{"compound": "isolated Re adatom on W(100)", "method": "r²SCAN+rVV10", "remark": "this method missed its lab check on barriers; the slab's magnetism may be an artefact", "hopping diffusion barrier in the easiest direction [eV]": 2.393, "hopping diffusion barrier in the second easiest direction [eV]": 2.405, "barrier for exchange with a surface atom [eV]": 2.165}
{"compound": "a single Al adatom on bare InAs(110)", "method": "HSE06//r²SCAN+rVV10", "remark": "the same calculation in r2SCAN+rVV10 missed its lab check on barriers; the adatom is metastable, as it's lower once it enters or rearranges the surface; the program warned about an electronic state", "hopping diffusion barrier in the easiest direction [eV]": 0.342, "hopping diffusion barrier in the second easiest direction [eV]": 0.601}
{"compound": "isolated Zn adatom on Mo(211)", "method": "DFT-PBEsol", "remark": "the same calculation in r2SCAN+rVV10 missed its lab check on barriers", "hopping diffusion barrier in the easiest direction [eV]": 0.320, "hopping diffusion barrier in the second easiest direction [eV]": 1.079, "barrier for exchange with a surface atom [eV]": 1.607}
{"compound": "isolated indium adatom on TiN(111) with NH groups filling all nitrogen sites of the next growth layer", "method": "rev-vdW-DF2", "remark": "the same calculation in r2SCAN+rVV10 missed its lab check on barriers; an idealized termination", "hopping diffusion barrier in the easiest direction [eV]": 0.217}
{"compound": "lone W adatom on Ru(0001) with W substituting for one in four surface-layer atoms", "method": "RPBE", "remark": "not checked against measurements; the added element's arrangement is assumed", "hopping diffusion barrier in the easiest direction [eV]": 0.983}
{"compound": "single gold adatom on Au(111) under a 3% biaxial tensile strain", "method": "r²SCAN+rVV10", "remark": "not checked against measurements", "hopping diffusion barrier in the easiest direction [eV]": 0.174}
{"compound": "individual aluminum atom adsorbed on the (111) surface of iridium under an equibiaxial compressive strain of 3%", "method": "DFT-PBEsol", "remark": "not checked against measurements", "hopping diffusion barrier in the easiest direction [eV]": 0.170}
{"compound": "isolated titanium adatom on the (100) surface of copper subjected to 1.5% tensile biaxial strain", "method": "RPBE", "remark": "not checked against measurements", "hopping diffusion barrier in the easiest direction [eV]": 0.457, "barrier for exchange with a surface atom [eV]": 0.453}
{"compound": "isolated Pt adatom on H-terminated 4H-SiC(0001) (one H per topmost Si)", "method": "r²SCAN+rVV10", "remark": "this method missed its lab check on barriers; it has partly or wholly broken a bond of the surface", "hopping diffusion barrier in the easiest direction [eV]": 0.267}
{"compound": "isolated Ge adatom on Rh(100)", "method": "r²SCAN+rVV10", "remark": "this method missed its lab check on barriers; the program warned about an electronic state", "hopping diffusion barrier in the easiest direction [eV]": 1.003, "barrier for exchange with a surface atom [eV]": 1.260}
{"compound": "single chromium adatom on a bare GaN(10-10) surface", "method": "HSE06//r²SCAN+rVV10", "remark": "the same calculation in r2SCAN+rVV10 missed its lab check on barriers; the adatom is metastable, as it's lower once it enters or rearranges the surface; assumes that the spin changes freely along the path", "hopping diffusion barrier in the easiest direction [eV]": 0.497, "hopping diffusion barrier in the second easiest direction [eV]": 1.221}
{"compound": "isolated Ni adatom on Pt(111)", "method": "r²SCAN+rVV10", "remark": "this method missed its lab check on barriers", "hopping diffusion barrier in the easiest direction [eV]": 0.247}